We ran WC on a neutral He interstitial in TlAlI4 (P21/c) (24-atom cell, from the pure elements) (remark: doubtful: it includes the strain energy of another functional's geometry) and found that its defect formation enthalpy ΔH_f is 0.05 eV.